Computed values

We ran DFT (PBEsol) on aluminum nitride (AlN) (ε_biax = -2% in the (0001) plane) and found that its strain component in the direction normal to (0001) is 1.182 %.
We ran DFT (PBEsol) on O3-NaRhO2 (space group R-3m) (+1% biaxial strain in the (0001) plane) and found that its strain component in the direction normal to (0001) is -0.892 %.
We ran PBE+D3(BJ) on GaBNAs (space group P-6m2) (-1% biaxial strain in the (0001) plane) (remark: doubtful) and found that its strain component in the direction normal to (0001) is 0.081 %.
We ran rev-vdW-DF2 on CdCl2-type cadmium bromide (ε_biax = +2.4% in the (0001) plane) and found that its strain component in the direction normal to (0001) is -2.054 %.
We ran DFT (PBEsol) on InAlN2 (space group R3m) (ε_biax = +3% in the (0001) plane) and found that its strain component in the direction normal to (0001) is -1.509 %.
When ZnSiN2 (space group P3m1) (-2% biaxial strain in the (0001) plane) is calculated with DFT (PBEsol), the strain component in the direction normal to (0001) is 0.922 %.
When shandite-type Ni3Sn2S2 (space group R-3m) (ε_biax = +1.5% in the (0001) plane) is calculated with DFT (PBEsol), the strain component in the direction normal to (0001) is -0.941 %.
When Al2BP3 (space group P3m1) (ε_biax = -0.8% in the (0001) plane) is calculated with DFT (PBEsol), the strain component in the direction normal to (0001) is 0.368 %.
We ran DFT (PBEsol) on alpha-Zr2N2S (ε_biax = +3% in the (0001) plane) and found that its strain component in the direction normal to (0001) is -2.326 %.
When AlB2-type titanium diboride (ε_biax = +1% in the (0001) plane) is calculated with DFT (PBEsol), the strain component in the direction normal to (0001) is -0.465 %.
When calcium cyanamide (CaCN2) (space group R-3m) (ε_biax = -0.8% in the (0001) plane) is calculated with DFT (r2SCAN), the strain component in the direction normal to (0001) is 0.420 %.
We ran rev-vdW-DF2 on graphite (carbon) (space group P63/mmc) (ε_biax = +2.4% in the (0001) plane) and found that its strain component in the direction normal to (0001) is 0.409 %.
We ran DFT (PBEsol) on wurtzite magnesium selenide (space group P63mc) (ε_biax = +2% in the (0001) plane) and found that its strain component in the direction normal to (0001) is -2.221 %.
When AlBNAs (space group R3m) (ε_biax = -3% in the (0001) plane) is calculated with DFT (PBEsol), the strain component in the direction normal to (0001) is 1.107 %.
We ran DFT (PBEsol) on boron subphosphide (B6P) (space group R-3m) (ε_biax = +1.2% in the (0001) plane) and found that its strain component in the direction normal to (0001) is -0.450 %.
When Ti2AlC MAX phase (ε_biax = +1.5% in the (0001) plane) is calculated with DFT (PBEsol), the strain component in the direction normal to (0001) is -0.668 %.
We ran DFT (r2SCAN) on SrHgO2 (space group R-3m) (ε_biax = -1.5% in the (0001) plane) and found that its strain component in the direction normal to (0001) is 0.794 %.
When YScGaN3 (space group P3m1) (ε_biax = -2.25% in the (0001) plane) is calculated with DFT (PBEsol), the strain component in the direction normal to (0001) is 1.189 %.
When BeZnSeTe (space group R3m) (ε_biax = -3% in the (0001) plane) is calculated with DFT (PBEsol), the strain component in the direction normal to (0001) is 1.683 %.
When alpha-titanium (ε_biax = -1.5% in the (0001) plane) is calculated with DFT (PBEsol), the strain component in the direction normal to (0001) is 1.260 %.
When SnSi3 (space group P3m1) (ε_biax = -0.8% in the (0001) plane) is calculated with DFT (r2SCAN), the strain component in the direction normal to (0001) is 0.256 %.
When dibarium nitride (Ba2N) (space group R-3m) (ε_biax = -1.2% in the (0001) plane) is calculated with DFT (r2SCAN), the strain component in the direction normal to (0001) is 0.337 %.
When dolomite CaMgC2O6 (space group R-3) (-3% biaxial strain in the (0001) plane) is calculated with DFT (PBEsol), the strain component in the direction normal to (0001) is 3.551 %.
When B2NP (space group P3m1) (ε_biax = +0.75% in the (0001) plane) is calculated with DFT (PBEsol), the strain component in the direction normal to (0001) is -0.134 %.